DFT results

Formula; Space group; Functional; Result
rhombohedral LaNi₂Ir; R3̄m, No. 166; DFT-r2SCAN; "occupation n_5d per Ir atom 8.1; occupied Ir 5d band center relative to the Fermi level -2.95 eV"
tetragonal HfMnPt₂; P4/mmm, No. 123; DFT-r2SCAN; "Fermi-level DOS projected onto Hf 5d orbitals (per eV per Hf atom) 0.56; Fermi-level DOS projected onto Mn 3d orbitals (per eV per Mn atom) 0.41; Fermi-level DOS projected onto Pt 5d orbitals (per eV per Pt atom) 0.16"
tetragonal ScAl; P4/mmm, No. 123; DFT-r2SCAN; volume 19.4 Å^3/atom
orthorhombic Ca₂RhIrGe₂; Ibam, No. 72; DFT-r2SCAN; "principal EFG component Vzz at the Ge site -2.25 ×10²¹ V/m²; quadrupole asymmetry parameter for germanium 0.09; magnitude of e²qQ/h at the Ge site 10.7 MHz; frequency of the uppermost Ge NQR line 1.78 MHz"